slab model of the orthorhombic Pca21 ZrO$_2$ (001) surface (free-standing, 6 cation layers), polar axis ∥ c, per 1×2 cell of 53 Å²: 2 OH⁻ on the positive face, 2 H⁺ on the negative face, 2 La-for-Zr substitutions, 1 O vacancy, with La in the surface cation layer at the negative end of the polarization by r2SCAN+rVV10 (remark: not checked against measurements) -> average effective coordination number of La 5.25, average length of the bonds formed by lanthanum 2.388 Å, mean La Bader charge 2.18 e, minimum La–La separation 5.10 Å, minimum La–oxygen vacancy separation 2.52 Å, average change in the vectors between bonded atoms far from any dopant 0.02 Å